DFT results

| crystal | symmetry | theory | remark | result |
|---|---|---|---|---|
| TlCaTaS4 | P21/m | r²SCAN+rVV10 | - | computed minimum direct band gap 2.70 eV; computed Eg (with SOC) 2.63 eV |
| Pd₉Al₂Bi | P4/mmm | r2SCAN | - | Bi 6p electron count per atom (filled states) 2.9; Bi 6p-band center vs. EF (occupied states) -4.60 eV |
| Rb₂LiYSb₂ | Ibam | r²SCAN+rVV10 | - | Rb 4p electron count per atom (filled states) 6.0; Rb 4p-band center vs. VBM (occupied states) -11.93 eV; Y 4d electron count per atom (filled states) 1.9; Sb 5s electron count per atom (filled states) 1.6; Sb 5s-band center vs. VBM (occupied states) -8.05 eV; Sb 5p electron count per atom (filled states) 4.4 |
| Hg₂SBrCl | C2/m | r²SCAN+rVV10 | - | Cl 3p electron count per atom (filled states) 5.7; Cl 3p-band center vs. VBM (occupied states) -1.91 eV |
| Li₄PrEr₃Te₈ | R3̄m | r²SCAN+rVV10 shifted to the HSE06 gap | 4f levels left out | computed offset of the absorption onset above the band gap 1.09 eV; photon energy hν at the 10 per micron onset of direct absorption 2.81 eV; direct optical absorption coefficient α at λ = 589 nm 0.29 per μm; ideal PCE at 0.5 μm absorber thickness (direct transitions only) 10.7 % |
| Sr2CuSi | Amm2 | r2SCAN | - | Cu 3d electron count per atom (filled states) 9.8; Cu 3d-band center vs. EF (occupied states) -3.27 eV; Si 3p electron count per atom (filled states) 4.1; Si 3p-band center vs. EF (occupied states) -2.07 eV |
| Ba2LaSbO6 | C2/m | r²SCAN shifted to the HSE06 gap | - | photon energy hν at the 1 per micron onset of direct absorption 6.25 eV; computed offset of the absorption onset above the band gap 0.44 eV; photon energy hν at the 10 per micron onset of direct absorption 6.56 eV; direct optical absorption coefficient α at λ = 589 nm 0.00 per μm; ideal PCE at 0.5 μm absorber thickness (direct transitions only) 0.0 % |
| BaBiAlO₄ | P2₁/m | r2SCAN | - | ΔEf -2.49 eV/atom |
| SrCuAlS3 | P21/m | r2SCAN | - | mean net atomic charge of Sr from Bader analysis 1.53 e; mean net atomic charge of Cu from Bader analysis 0.38 e; mean net atomic charge of Al from Bader analysis 2.35 e; mean net atomic charge of S from Bader analysis -1.42 e |
| UOs₄P₁₂ | Im3̄ | r2SCAN | - | U 6d electron count per atom (filled states) 2.5; U 5f electron count per atom (filled states) 3.1; U 5f-band center vs. EF (occupied states) -0.94 eV; Os 5d electron count per atom (filled states) 7.1; Os 5d-band center vs. EF (occupied states) -3.00 eV; P 3p electron count per atom (filled states) 3.4 |
| La₂Rh₃PtSn₄ | P4̄m2 | r2SCAN | - | real permittivity ε′ at 633 nm -0.15; imaginary permittivity ε″ at 633 nm 12 |
| CrRh₂Pt₃ | Fddd | r2SCAN | - | rhodium electric field gradient (Vzz) 1.96 ×10²¹ V/m²; Rh quadrupolar asymmetry parameter ηQ 0.36 |
| Hg₃GeS₂F₆ | C2/m | r²SCAN shifted to the HSE06 gap | - | photon energy hν at the 1 per micron onset of direct absorption 4.31 eV; computed offset of the absorption onset above the band gap 0.25 eV; photon energy hν at the 10 per micron onset of direct absorption 4.92 eV; direct optical absorption coefficient α at λ = 589 nm 0.00 per μm; ideal PCE at 0.5 μm absorber thickness (direct transitions only) 0.0 % |
| C17H16Cl2FePdS2 | P-1 | r²SCAN+rVV10 | - | iron electric field gradient (Vzz) 11.6 ×10²¹ V/m²; Fe quadrupolar asymmetry parameter ηQ 0.16 |
| SrAl₂Sb₂ | R3̄m | r²SCAN+rVV10 shifted to the HSE06 gap | - | long-wavelength index of refraction 3.37; ε_inf 11.4; refractive index at a wavelength of 589 nm 4.26; optical anisotropy Δn in the long-wavelength limit 0.022; optical birefringence at 589 nm 0.186; photon energy hν at the 1 per micron onset of direct absorption 1.43 eV |
| Pd₄Bi | Imma | r2SCAN | - | nearest-neighbour Pd–Pd distance 2.67 Å; nearest-neighbour bond length d(Pd–Bi) 2.81 Å |
| YGaAl | Pnma | r2SCAN | - | real permittivity ε′ at 633 nm 4.7; imaginary permittivity ε″ at 633 nm 23 |
| BaAg₂Te₂ | Pnma | r²SCAN+rVV10 | - | mean Bader atomic volume of silver 22.2 Å3; mean Bader atomic volume of barium 28.8 Å3; mean Bader atomic volume of tellurium 37.6 Å3 |
| Ca₆Ga₂Ge | Immm | r2SCAN | - | average volume per atom 29.9 Å³/atom |
| NiCu5Ga2 | P4/mmm | r2SCAN | - | Ni 3d projected DOS at the Fermi level (states/eV per Ni atom) 0.63; Cu 3d projected DOS at the Fermi level (states/eV per Cu atom) 0.11; Ga 4s projected DOS at the Fermi level (states/eV per Ga atom) 0.11; Ga 4p projected DOS at the Fermi level (states/eV per Ga atom) 0.39 |
| La₈Ag₂Al | C2/m | r2SCAN | - | reflectance at 450 nm 62 %; reflectance at 550 nm 66 %; reflectance at 633 nm 67 %; reflectance at 650 nm 67 % |
| La₂Cu₆P₃ | P6̄2m | r2SCAN | - | real permittivity ε′ at 633 nm 6.9; imaginary permittivity ε″ at 633 nm 14 |
| (NH₄)₂C₈O₄F₄ | C2/m | r²SCAN+rVV10 | - | effective mass of holes in the b direction 2.7 m_e; hole band mass in a direction inclined at 6° to [001] 2.9 m_e; hole eff. mass (6° from bc-plane normal) 11 m_e |
| Nb₂Co₂GaSb | I4̄2d | r2SCAN | - | nearest-neighbour bond length d(Nb–Co) 2.46 Å; nearest-neighbour bond length d(Co–Ga) 2.51 Å; nearest-neighbour bond length d(Co–Sb) 2.52 Å |
| C₂₀H₈CoN₆S₈ | P1̄ | r²SCAN+rVV10 shifted to the HSE06 gap | - | long-wavelength index of refraction 2.33; ε_inf 5.43; refractive index at a wavelength of 589 nm 2.44; optical anisotropy Δn in the long-wavelength limit 0.376; optical birefringence at 589 nm 1.283; photon energy hν at the 1 per micron onset of direct absorption 1.24 eV |
| CaAg₄In₄ | I4/m | r2SCAN | - | ρλ product along the least favorable axis 21.2 ×10⁻¹⁶ Ω m² |
| In5Ga5Bi | P-6m2 | r2SCAN | - | nearest-neighbour Ga–Ga distance 2.62 Å; nearest-neighbour bond length d(In–Ga) 2.72 Å; nearest-neighbour In–In distance 3.05 Å; nearest-neighbour bond length d(In–Bi) 3.12 Å |
| Mg₂RhAg | P4/mmm | r2SCAN | - | CIELAB lightness L* 81; a* (CIELAB colour) 4; CIELAB b* 11; chroma C* 11 |
| ordered Ba₀.₅Sr₀.₅AuGa | P3̄m1 | r2SCAN | - | Ba 5d projected DOS at the Fermi level (states/eV per Ba atom) 0.73; Sr 4d projected DOS at the Fermi level (states/eV per Sr atom) 0.53; Au 5d projected DOS at the Fermi level (states/eV per Au atom) 0.14; Ga 4s projected DOS at the Fermi level (states/eV per Ga atom) 0.043; Ga 4p projected DOS at the Fermi level (states/eV per Ga atom) 1.39 |
| ScRhP | P2₁/m | r2SCAN | - | average interband dielectric loss factor ε″ over the 800–2500 nm band 19 |
| TlCu₂IBr₂ | P2₁/m | r²SCAN+rVV10 | - | nearest-neighbour bond length d(Cu–Br) 2.48 Å; nearest-neighbour bond length d(Cu–I) 2.64 Å; nearest-neighbour bond length d(Tl–Br) 3.23 Å |
| Pt₁₂Ga₃Si | P4/mmm | r2SCAN | - | real permittivity ε′ at 633 nm 20; imaginary permittivity ε″ at 633 nm 46 |